crystal & symmetry & case & method & remark & result \\
\hline
the gas-phase dissociation MoCl5(NHMe2) → MoCl5 + HNMe2 & - & - & ωB97M-V//ωB97X-D3(BJ) & not checked against measurements & BDE at 0 K 1.18 eV \\
the reaction Ta(C2H5)F4* + H* → TaF4* + C2H6* on Al-terminated Al3Ta(110) & - & - & rev-vdW-DF2 & this method missed its lab check; a lower minimum lies just before the saddle & activation energy Ea (reference: reactants adsorbed separately) 0.40 eV \\
Al7InN8 & Cm, No. 8 & Si_In, atomically ordered alloy & HSE06 + a hydrogenic model with r2SCAN's band mass & the host's gap may be too narrow; this method missed its lab check & (+1/0) charge transition level above the VBM 4.50 eV; (+1/0) charge transition level below the CBM 0.05 eV \\
the gas-phase dissociative ionization e⁻ + SnH(SiH3) → Sn(SiH3) + H⁺ + 2 e⁻ & - & - & B2GP-PLYP-D3(BJ)//ωB97X-D3(BJ) & not checked against measurements & thermodynamic energy threshold E_thr at 0 K 16.04 eV \\
4H-SiC & - & Zn_Si, 4H phase, Si h-site, charge q = 0, 2 unpaired spins, isotropic average & PBEsol (partly with r2SCAN force constants) + T-matrix and Boltzmann transport & the same calculation in r2SCAN missed its lab check; leaves out scattering by the defect's spin or reorientation; rough, as it's largely extrapolated to long waves; rough, as its electronic state depends on the k-points; sensitive to a small gap between the defect's levels & lattice thermal conductivity at room temperature for a defect concentration of 1 × 10²¹ cm⁻³ 65.5 W/m-K \\
anatase TiO2:La,Mo (2 La and 1 Mo at Ti sites, 8-formula-unit cell) & - & lowest-energy config. found, stress σ = 0, s.g. P1, ideal anatase axes a ≤ b & r2SCAN+rVV10 & not checked against measurements; the anatase cell is probably only metastable; the anatase cell is partly reconstructed; includes local shifts around the defects & average a-axis polar displacement of titanium atoms 0.011 Å; average polar displacement of Ti along b 0.183 Å; average polar displacement of Ti along c 0.053 Å; ionic polarisation using formal charges 9.1 μC cm⁻² \\
Si2N2O & Cmc21, No. 36 & C_N–H_i, charge -1, spin 1/2, about C1 symmetry, nucleus: N with 3 Si at 1.68 to 1.74 Å, 2.27 Å from the atom with the most spin & PBEsol on HSE06 geometries & this charge is never the stable one & ¹⁴N Fermi contact hyperfine constant 8.43 MHz; ¹⁴N dipolar HFCC A_dip (A∥ = A_iso + 2A_dip) 1.71 MHz; quadrupolar coupling constant CQ for nitrogen-14 -1.73 MHz; net spin within the atom's Voronoi cell 0.034 electrons \\
amorphous mixed oxide of indium, gallium and zinc in the atomic proportions 1:3:6 & - & O atom (bonded to 4 Zn; to 3 Zn without the defect; 3.11 Å from the defect) at an O vacancy holding two H (charge 0; as two H on metals; the missing O was bonded to 1 Ga and 3 Zn; nearest metals Zn at 2.0 Å, Zn at 2.1 Å, Ga at 2.6 Å, Zn at 2.8 Å and Zn at 3.3 Å) & HSE06 on r2SCAN geometries & such values missed their lab check; a learned potential made the glass & ¹⁷O C_Q -3.03 MHz \\
bare Mo(110) & - & reaction MoO2Cl2 → MoO2Cl2* (between the inhibitors) at a full inhibitor layer of butylamine (bound by BuNH2 → C4H10N* + ½ H2; 5.9 per nm²), less one molecule per cell,, 1.54 nm² cell, gas at 10 Pa & transition-state theory on rev-vdW-DF2//r2SCAN+rVV10 & not checked against measurements; from a constrained structure, not a true saddle; the adsorbed precursor is ionized, so this holds only at about one per cell; the inhibitors move aside, over an unknown barrier; the top may be a constrained point on the way into the layer; with estimated vibrations & log10 of the surface reaction rate constant relative to the adsorbed state, k in s⁻¹, T = 400 °C 1.6 \\
non-crystalline InGaZnO4 & - & Zn atom (bonded to 4 O at 1.92 to 2.11 Å), sample 1, generated by quenching, no defect introduced & r2SCAN with semicore states & such values missed their lab check; a learned potential made the glass & ⁶⁷Zn quadrupole coupling constant (C_Q) 16.3 MHz \\
diamond cubic Si & Fd-3m & Tc on Si's site, charge 0, spin 1/2, about D2d symmetry, nucleus: Si with 3 Si at 2.36 Å and 1 Tc at 2.37 Å, 2.37 Å from the atom with the most spin, mean of 4 alike & DD-PBE0 on HSE06 geometries & - & net spin within the atom's Voronoi cell -0.003 electrons \\
otherwise H-covered Si0.5Ge0.5(001)-2×1, strained to the lattice of Si (−2.0%) & - & reaction Cl* + H* → HCl(g) (recombinative desorption) at the two atoms of one dimer (Ge-Cl and Ge-H), 2.36 nm² cell & RPBE//r2SCAN+rVV10 & not checked against measurements; one random arrangement of the alloy & reaction energy to the separated products 1.41 eV; E_rxn, adsorbed final state, no desorption 1.46 eV; desorption energy of the gas-phase product -0.05 eV \\
Si–O bond-breaking step in the wet etching of SiO2 (modeled by the Si(OH)F2-OSiH3 cluster) by aqueous HO2⁻ with retention of the etchant's O–O bond & - & 1 M etchant, 3 more waters treated explicitly, associative channel & r2SCAN-D4/SMD//B3LYP-D4 & this method missed its lab check & Gibbs energy of activation at 25 °C taken as the largest increase from the reactants or any preceding minimum on or off the reaction path 72.1 kJ mol⁻¹; log10 of the pseudo-first-order Eyring rate constant per bond in s⁻¹ at 25 °C and 1 mol/L etchant 0.2 \\
CaF2 & Fm-3m, No. 225 & H_F & G0W0 from r2SCAN + r2SCAN relaxation energies & the host's gap may be too narrow; the carriers probably lie mostly on the host's atoms; not converged with the cell's size; not checked against measurements & (+2/0) charge transition level above the VBM 5.96 eV \\
monoclinic HfO2 & P21/c & interstitial Ti, charge +3, spin 1/2, about C1 symmetry, nucleus: Hf with 7 O at 2.02 to 2.27 Å and 1 Ti at 2.69 Å, 2.69 Å from the atom with the most spin & PBEsol on HSE06 geometries & - & net spin within the atom's Voronoi cell 0.055 electrons \\
clean Si(001)-2×1 with one P atom just underneath the site & - & reaction GeH4(g) → GeH3* + H* (dissociative adsorption) at the two atoms of one dimer (bare Si and bare Si), 2.36 nm² supercell & r2SCAN+rVV10 & not checked against measurements & pre-reaction adsorption energy, negative when bound -0.42 eV; product energy referenced to the separated reactants -2.47 eV \\
α-cristobalite SiO2(101) surface with 4.9 single silanols/nm² & - & etch step (*NH)2(*O)SiF + HCl(g) → (*NH)2SiClF + *OH (HCl breaking the Si-O back bond; NH in place of two of the site's O neighbours), cell area 1.63 nm² & transition-state theory on HSE06-D3(BJ)//r2SCAN+rVV10 & r2SCAN+rVV10 missed its lab check on barriers & log10 reaction rate (s⁻¹ per free site, from gas, 1 Torr, 25 °C) -24.7; log10 reaction rate (s⁻¹ per free site, from gas, 1 Torr, 250 °C) -13.2; log10 reaction rate (s⁻¹ per free site, from gas, 1 Torr, 600 °C) -7.0; common logarithm of the rate coefficient in s⁻¹ for crossing the barrier from the adsorbed state at 25 °C -22.6; common logarithm of the rate coefficient in s⁻¹ for crossing the barrier from the adsorbed state at 250 °C -7.8; common logarithm of the rate coefficient in s⁻¹ for crossing the barrier from the adsorbed state at 600 °C 0.0 \\
a bilayer of WSSe (Se-W-S from the bottom) on MoSSe (Se-Mo-S from the bottom) in AbA AcA stacking & - & sites lettered from the bottom, anions in capitals, strained to a common lattice & rev-vdW-DF2 & not checked against measurements & electrostatic potential difference (vacuum above minus vacuum below) -1390.5 mV \\
CH2CH adsorbed on the ScSi (010) face terminated by scandium and silicon (c axis shortest, b axis longest) & - & - & RPBE//rev-vdW-DF2 & the same calculation in rev-vdW-DF2 missed its lab check & energy of formation from CH4(g) and H2(g) 2.48 eV \\
the reactant complex of the gas-phase reaction MoCl5 + cyclo[OSiH2OSiH2OSiH2OSiH2] → Mo(OSiH2OSiH2OSiH2OSiH2Cl)Cl4 & - & doublet; second reactant: a molecular model of a siloxane ring of four Si; surface modeled: silica & ωB97X-D3(BJ) & - & Si–Cl separation for the bond created by the reaction 3.22 Å; Mayer bond order for the silicon–chlorine bond established in the course of the reaction 0.07 \\
non-crystalline SiOCN with 11 atom % H (represented by Si40O40N18C10H14) & - & one Cl2 molecule & r2SCAN+rVV10 & not checked against measurements; the glass is a bond-switching model; for the intact gas, which may also react with the glass; may be too low, as a cell with no path isn't counted & 2-cell median of the bottleneck energy on the easiest permeation path through the glass, relative to the permeant in vacuum 0.41 eV; permeation barrier height ΔE‡ + ΔZPE (highest point of the easiest path through the glass minus the free gas, median of 2 cells) 0.44 eV; median diffusion barrier over 2 cells (highest point on the lowest-barrier path through the glass, relative to the lowest-energy site) 0.97 eV; migration energy Em including zero-point energy (highest point of the easiest path across the glass, relative to the most stable site, 2-cell median) 0.98 eV \\
the gas-phase reaction [WH5]2 → 2 WH5 & - & - & CCSD(T)//PBE0-D3(BJ) & not checked against measurements & enthalpy of dissociation at 298 K 407.3 kJ mol⁻¹ \\
As-substituted 2H-WS2 (P63/mmc, 6.25% of the S sublattice, 2.3×10²¹ dopants/cm³) & - & bulk layered structure, superlattice of neutral dopant atoms, dopant-free r2SCAN+rVV10 cell parameters & r2SCAN+rVV10 & not checked against measurements & direction-averaged linear strain of the lattice at zero stress -0.005 %; eigenstrain along the c axis -0.972 %; strain ⊥ c expected on cell optimisation 0.479 %; dopant lattice expansion coefficient β = (Δa/a)/N -0.02 Å^3; calculated shift in band-gap energy when only the dopants' lattice strain is included -0.057 eV \\
bond scission of adsorbed CH3CH that gives CH3C* and H* on nickel (111) & - & - & optB88-vdW//rev-vdW-DF2 & not checked against measurements & reaction energy with each species adsorbed separately -0.62 eV \\